dielectric-dependent range-separated hybrid r²SCAN predicts that Se-site Sb in free-standing 2H-MoSe2 single layer (remark: such values missed their lab check) has a (+/0) thermodynamic transition level above the valence band edge of 0.21 eV, a (+/0) thermodynamic transition level below the conduction band edge of 2.23 eV, a position of the +1/0 defect transition level relative to E_vac of -5.78 eV, a (0/-) thermodynamic transition level above the valence band edge of 1.00 eV, a (0/-) thermodynamic transition level below the conduction band edge of 1.44 eV and a position of the 0/-1 defect transition level relative to E_vac of -4.99 eV. HSE gives an As substitutional on Zr (AsZr) in ordered Hf0.5Zr0.5O2 (P-1, No. 2) (alloy with an ordered atomic arrangement) (remark: the host's gap may be too narrow; this method missed its lab check) a (+/-) thermodynamic transition level above the valence band edge of 2.33 eV and a (+/-) thermodynamic transition level below the conduction band edge of 3.12 eV. HSE gives a S substitutional on O (SO) in cubic In2O3 (lowest formation energy configuration for each q) (remark: not checked against measurements) a (2+/0) thermodynamic transition level above the valence band edge of 1.55 eV, a d(ET − EV)/dp, +2/0 level of -5 meV/GPa and a ∂(E_CBM − ε(+2/0))/∂P of 42 meV/GPa. DD-r²SCAN gives the Sn–N complex (Sn_{Si}–N_{i}) in diamond cubic Si (Fd-3m, No. 227) (lowest formation energy configuration for each q) a (0/-) thermodynamic transition level above the valence band edge of 1.03 eV, a d(ET − EV)/dp, 0/-1 level of -18 meV/GPa and a ∂(E_CBM − ε(0/-1))/∂P of 1 meV/GPa. HSE predicts that a Ca substitutional on In (CaIn) in ordered In0.125Al0.875N (Cm, No. 8) (alloy with an ordered atomic arrangement) (remark: a lower state may be missing; the host's gap may be too narrow; not checked against measurements) has a (+/0) thermodynamic transition level above the valence band edge of 0.46 eV, a (+/0) thermodynamic transition level below the conduction band edge of 4.09 eV, a (0/-) thermodynamic transition level above the valence band edge of 1.15 eV and a (0/-) thermodynamic transition level below the conduction band edge of 3.40 eV. r²SCAN gives an interstitial Mo atom in porous organosilicate glass (SiCOH) with two methyls per three Si atoms (mean over the most stable site of each cell) (remark: not checked against measurements; the glass is a bond-switching model) a (2+/+) thermodynamic transition level above the valence band edge of 1.58 eV and a (+/0) thermodynamic transition level above the valence band edge of 3.43 eV. DD-RSH-CAM gives an As substitutional on In (AsIn) in cubic InP (F-43m, No. 216) a (2+/+) thermodynamic transition level above the valence band edge of 0.67 eV, a (2+/+) thermodynamic transition level below the conduction band edge of 0.78 eV, a (+/0) thermodynamic transition level above the valence band edge of 0.97 eV and a (+/0) thermodynamic transition level below the conduction band edge of 0.48 eV. DD-RSH-CAM gives a N substitutional on O (NO) in ordered PbZr0.5Ti0.5O3 (R3m, No. 160) (site 9b, coordination shell 1 Zr + 1 Ti + 1 Pb, d_avg = 2.19 Å) (remark: this method missed its lab check) a (4+/-) thermodynamic transition level above the valence band edge of 1.63 eV and a (4+/-) thermodynamic transition level below the conduction band edge of 2.75 eV. DD-RSH-CAM predicts that a Zn substitutional on C (ZnC) in 4H-SiC (substitutional site 2b, coordination number 4 with Si ligands, mean bond length at the site 1.88 Å) has a (4+/3+) thermodynamic transition level above the valence band edge of 0.55 eV, a (4+/3+) thermodynamic transition level below the conduction band edge of 2.79 eV, a (3+/2+) thermodynamic transition level above the valence band edge of 0.80 eV, a (3+/2+) thermodynamic transition level below the conduction band edge of 2.54 eV, a (2+/+) thermodynamic transition level above the valence band edge of 1.12 eV and a (2+/+) thermodynamic transition level below the conduction band edge of 2.22 eV. dielectric-dependent range-separated hybrid r²SCAN predicts that W-site Pb in free-standing 2H-WS2 single layer (remark: the same atoms are lower as another defect; such values missed their lab check) has a (+/0) thermodynamic transition level above the valence band edge of 0.65 eV, a (+/0) thermodynamic transition level below the conduction band edge of 2.28 eV, a position of the +1/0 defect transition level relative to E_vac of -5.78 eV, a (0/-) thermodynamic transition level above the valence band edge of 1.56 eV, a (0/-) thermodynamic transition level below the conduction band edge of 1.37 eV and a position of the 0/-1 defect transition level relative to E_vac of -4.88 eV. r²SCAN with HSE06 band edges gives a Rh substitutional on Zr (RhZr) in t-ZrO2 (remark: less sure for a partly filled d or f shell; a charge may not be stable; the host's gap may be too narrow) a (3+/2+) thermodynamic transition level above the valence band edge of 1.38 eV, a (3+/2+) thermodynamic transition level below the conduction band edge of 4.33 eV, a (2+/+) thermodynamic transition level above the valence band edge of 1.42 eV and a (2+/+) thermodynamic transition level below the conduction band edge of 4.29 eV. DD-r²SCAN gives a Mg substitutional on Ga (MgGa) in β-Ga2O3 (lowest formation energy configuration for each q) (remark: not checked against measurements) a (0/-) thermodynamic transition level above the valence band edge of 1.56 eV, a d(ET − EV)/dp, 0/-1 level of -6 meV/GPa and a ∂(E_CBM − ε(0/-1))/∂P of 51 meV/GPa. In experiments on Ga2O3 (β, C2/m), the defect level above the valence band is 1.1 eV (single crystal, for Mg, acceptor (0/-), level assumed equal to activation energy, resistivity activation energy). HSE gives Bi on Mo's site in free-standing monolayer 2H-MoS2 (remark: such values missed their lab check) a (-/2-) thermodynamic transition level above the valence band edge of 2.47 eV, a (-/2-) thermodynamic transition level below the conduction band edge of -0.25 eV and a position of the -1/-2 defect transition level relative to E_vac of -3.91 eV. DD-RSH-CAM + a hydrogenic model with r²SCAN's band mass gives Sc on Sn's site in alpha-SnO (P4/nmm) (remark: an unsure finite-size correction; less sure for a partly filled d or f shell; the host's gap may be too wide; this method missed its lab check) a (+/0) thermodynamic transition level above the valence band edge of 0.49 eV and a (+/0) thermodynamic transition level below the conduction band edge of 0.01 eV. r²SCAN with HSE06 band edges gives a Cl substitutional on P (ClP) in zinc blende GaP (F-43m, No. 216) (remark: a charge may not be stable) a (2+/+) thermodynamic transition level above the valence band edge of 1.48 eV, a (2+/+) thermodynamic transition level below the conduction band edge of 0.78 eV, a (+/0) thermodynamic transition level above the valence band edge of 1.52 eV, a (+/0) thermodynamic transition level below the conduction band edge of 0.74 eV, a (0/-) thermodynamic transition level above the valence band edge of 2.17 eV and a (0/-) thermodynamic transition level below the conduction band edge of 0.09 eV. HSE predicts that a substitutional nitrogen impurity (N_O) in amorphous InGaZnO4 (oxygen position formerly bound to one zinc (1.91 Å) and three indium atoms (2.16, 2.16, 2.29 Å)) (remark: a learned potential made the glass; not checked against measurements, and a related check on crystals missed; one site in one model) has a (+/-) thermodynamic transition level above the valence band edge of 1.30 eV.